Calculated properties

crystal & space group & functional & result \\
\hline
FeRh3Sb8 & P2/m & DFT-r2SCAN & magnetic moment 0.00 μB/atom \\
La2NiAgC & P4/mmm & DFT-r2SCAN & permittivity at 633 nm (ε1) -0.02; permittivity at 633 nm (ε2) 13 \\
CeAmPo₆ & Amm2 & r²SCAN+rVV10 & states at the Fermi level per eV per atom of its element (Ce 5d) 0.10; states at the Fermi level per eV per atom of its element (Ce 4f) 1.21; states at the Fermi level per eV per atom of its element (Am 6d) 0.14; states at the Fermi level per eV per atom of its element (Am 5f) 1.23; states at the Fermi level per eV per atom of its element (Po 6p) 0.35 \\
Ho₃In₅ & Cmcm & DFT-r2SCAN & states at the Fermi level per eV per atom of its element (Ho 5d) 0.68; states at the Fermi level per eV per atom of its element (In 5s) 0.031; states at the Fermi level per eV per atom of its element (In 5p) 0.25 \\
C₆H₂N₆O₂ & P2₁/c & r²SCAN+rVV10 & formation energy -0.01 eV/atom \\
Sr12Ag5In & Immm & DFT-r2SCAN & volume 38.1 Å³/atom \\
YAu₂Ga & R3̄m & DFT-r2SCAN & colour CIELAB (L*) 86; colour CIELAB (a*) -1; colour CIELAB (b*) 31; colour CIELAB (C*) 31 \\
YbAuIn₂ & Cmcm & DFT-r2SCAN & states at the Fermi level 0.51 per eV per atom \\
K₃FeS₃ & P2₁/c & r²SCAN+rVV10 & hole mass (at 5° from the normal to the bc plane) 13 m_e; hole mass (along b) 19 m_e; hole mass (at 5° from c) 47 m_e \\
AuSc6S4 & Cmcm & DFT-r2SCAN & reflectance (450 nm) 37 %; reflectance (550 nm) 48 %; reflectance (633 nm) 55 %; reflectance (650 nm) 56 % \\
Mg₃Ag₁₂Ga & P4/mmm & DFT-r2SCAN & interband ε2 (3 eV) 6.5; interband ε2 (5 eV) 3.4 \\
Ba₂MgAgZn₂ & Ibam & DFT-r2SCAN & field gradient Vzz (Ba) 2.91 ×10²¹ V/m²; field gradient's asymmetry (Ba) 0.57; quadrupole coupling size (Ba) 16.6 MHz; highest NQR line (Ba) 8.75 MHz; field gradient Vzz (Mg) 1.19 ×10²¹ V/m²; field gradient's asymmetry (Mg) 0.92 \\